DFT results

Compound & Symmetry & measured & Theory & Remark & Result \\
\hline
jeppeite (potassium hexatitanate) & C2/m & band gap = 3.5 eV (powder) & HSE06+D3 & - & calculated minimum vertical gap between the valence and conduction bands 4.69 eV \\
CuAu-type NbIr & - & bulk modulus = 301 GPa (CuAu type) & revPBE & - & incompressibility 252 GPa \\
Eu (europium) & Im$\bar{3}$m & - & LAK & - & mean atomic volume 44.9 Å³ per atom \\
α-sodium iridate & - & - & vdW-DF-cx & without LO-TO splitting & maximum zone-center phonon frequency (no LO-TO splitting) 538 cm⁻¹ \\